r2SCAN+rVV10 on rev-vdW-DF2 geometries predicts that an ordered monolayer of the thiol C4H10S (R-SH → RS* + ½ H2, R = butyl) on bare Pd(111) (5.09 molecules per nm², 1 per cell) (remark: not checked against measurements; r2SCAN+rVV10's magnetism here may be an artefact) has a reaction energy per molecule (from the uncoated surface and the gas, negative if favourable) of -1.89 eV and a work function of the uncoated surface of 5.34 eV.
ωB97M-V//ωB97X-D3(BJ) predicts that the product complex of the gas-phase abstraction Al(CH3CH(CH3)O)(CH3)2 + O → Al(CH3CH(CH3)O)(CH2)(CH3) + OH (triplet state) (remark: not checked against measurements) has an enthalpy at 298 K relative to the separated reactants of -220.3 kJ/mol.
DFT-r2SCAN gives an N vacancy near the interface of SiO2 on Si3N4 (model 2) (1.2 Å deep in amorphous Si3N4 measured from interface 2, site bonded to 3 Si atoms, Fermi level at its own VBM, N2 molecules as reservoir) (remark: one site in one model; the defect moves or rebonds away from this site; not checked against measurements) a formation energy (charge +1) of 2.69 eV.
r2SCAN+rVV10 gives the band of the antisymmetric Mo-O stretch of O bonded to three Mo (the lower in wavenumber of 2 such; one mode per cell) at the reacting site after the step OMe* → O* + CH3* (earlier: OMe is adsorbed alone) on clean (110) surface of molybdenum (cell area 1.1 nm²) (remark: the product may have lower forms) a mean length of the stretching bonds of 2.080 Å and a Cartesian force constant between the bond's two atoms (along the bond) of 7.5 eV/Å².
B2GP-PLYP-D3(BJ)//ωB97X-D3(BJ) gives the gas-phase ion-pair formation e⁻ + Cr(CO)4(CNMe) → Cr(CO)3(CNMe)⁻ + CO⁺ + e⁻ (CNMe: methyl isocyanide) (remark: not checked against measurements; spin-contaminated) a thermochemical threshold energy at 0 K of 14.68 eV.
LAK ΔSCF on r2SCAN geometries gives a Zn atom (neighbours O at 2.00, 2.02 and 2.08 Å; H at 1.62 Å; nearest metal Zn at 2.68 Å; 1.62 Å from the defect) at an O vacancy with one H 3.0 Å away (charge -1; as H on metal; the missing O was bonded to 1 In and 3 Zn; the metals nearest to the vacant site are Zn at 1.4 Å, Zn at 1.5 Å, In at 2.1 Å, Zn at 2.5 Å and Zn at 3.2 Å) in amorphous oxide of In and Zn in the atomic ratio 1:3 (remark: not checked against measurements; a learned potential made the glass; it may ionize in a larger cell; metals trap two of the electrons, and in HSE06 such forms are almost never as stable as charge +1; without the cell's charged background, about 0.2 eV higher per unit of positive charge) a core-level Zn 2p binding-energy shift (relative to its element's mean in the defect-free film) of 0.31 eV.
r2SCAN molecular dynamics gives the recoil ejection of H from the surface of Si(100)(2×1) with H–Si–Si–H dimers after taking up 3.4 × 10¹⁴ HF/cm² (3.707 eV H recoil perpendicular to and away from the surface, site 1.92 Å below the outermost atom, 1 H–Si surface bond, cell area 1.18 nm², 0 K, one run) a rise of the H (at 2.14 fs) of 0.53 Å, a rise of the H (at 4.95 fs) of 1.05 Å, a rise of the H (at 9.2 fs) of 1.56 Å, a rise of the H (at 15.29 fs) of 2.05 Å and a rise of the H (at 23.26 fs) of 2.53 Å.
RPBE ΔSCF on r2SCAN+rVV10 geometries gives a C atom (bonded to 2 H, C and S) of intact adsorbed BuSH on bare Co(0001) (coverage 1.19 per nm²) (remark: its lab check passed, but had no case like this; at best metastable, as a reacted form is lower) a core-level C 1s binding energy (from the Fermi level, calibrated to one measured line) of 285.01 eV.
DFT-r2SCAN predicts that substitutional Sn on the Ni sublattice at the Σ9 (221)/[1-10] STGB in CsCl-type NiAl (Ni substitutional site, 2.7 Å off the boundary plane, 1 solute/0.74 nm²) (remark: not checked against measurements) has a segregation energy from a substitutional site in bulk NiAl (negative if bound) of -1.18 eV.
DFT-r2SCAN predicts that an O atom (bonded to 1 Ga and 2 Zn; 2.91 Å from the defect) at interstitial H (charge -1; as H on metal; nearest metals Zn at 1.7 Å, In at 2.0 Å, In at 2.8 Å, Zn at 3.1 Å and Ga at 3.4 Å) in amorphous In-Ga-Zn oxide (In:Ga:Zn = 1:1:2) (remark: such values missed their lab check; a learned potential made the glass; usually not the lowest form at this charge) has a quadrupole coupling C_Q of ¹⁷O of 4.38 MHz and a field-gradient asymmetry η of 0.30.
PBEsol ΔSCF on r2SCAN+rVV10 geometries gives a Si atom (bonded to 3 H and Cl, and to O of the surface) of intact adsorbed SiH3Cl on amorphous HfO2 surface at a coverage of 6.7 OH per nm² (adsorbed at an areal density of 0.84/nm²) (remark: its lab check passed, but had no case like this; one small patch, and a learned potential made the glass; at best metastable, as a reacted form is lower) a core-level Si 2p3/2 binding energy (from the vacuum level of the adsorbate-free surface, calibrated to one measured line) of 105.55 eV.
r2SCAN+rVV10 gives a neutral Pb atom on Si's site in strained Si(001)-2x1:H (+3.0% in-plane, negative for compression) (2.51 nm² surface cell) a mean length of the Pb atom's bonds to the host (in the sixth atomic layer) of 2.60 Å and a mean length of the Pb atom's bonds to the host (in the ninth atomic layer) of 2.60 Å.
DFT-HSE06 predicts that a complex of an O monovacancy and a Ga substitutional on Al in α-aluminum oxide (charge +1, spin 1/2, about C1 symmetry, nucleus: Al with 5 O at 1.78 to 1.96 Å, 2.88 Å from the atom with the most spin) (remark: this charge is never the stable one; the isotropic part lacks core polarization) has a principal ²⁷Al hyperfine value (smallest in size) of 9.39 MHz, a principal ²⁷Al hyperfine value (middle in size) of 9.55 MHz and a principal ²⁷Al hyperfine value (largest in size) of 21.6 MHz.
G0W0@ωB97X-D3(BJ)//ωB97X-D3(BJ) gives gaseous TaCl4(O2CH) (name: tetrachloro(formato)tantalum) (remark: not checked against measurements) a binding energy of occupied level 19 (counted from the highest, with levels of like energy grouped) of 25.3 eV, a binding energy of occupied level 20 (counted from the highest, with levels of like energy grouped) of 31.8 eV and a binding energy of occupied level 21 (counted from the highest, with levels of like energy grouped) of 35.0 eV.
rev-vdW-DF2 gives H2(ads) on (Al,Sc)-terminated Al3Sc(111) with N(CH3)2(ads) already present at 4.3 nm⁻² (surface cell area 1.16 nm²) (remark: this method missed its lab check on clean surfaces) an adsorption energy (negative if bound) of -0.32 eV.
ωB97X-D3(BJ) gives the homogeneous gas reaction in which BBr3 and SiCl(CH3)3 swap ligands to yield BBr2Cl and SiBr(CH3)3 a B-Br distance (reacting bond in the first reactant) of 1.89 Å, a B-Br Mayer bond order (reacting bond in the first reactant) of 1.38, a Hirshfeld charge on the B in the first reactant of 0.09 e, a Si-Cl distance (reacting bond in the second reactant) of 2.08 Å, a Si-Cl Mayer bond order (reacting bond in the second reactant) of 1.09 and a Hirshfeld charge on the Si in the second reactant of 0.39 e.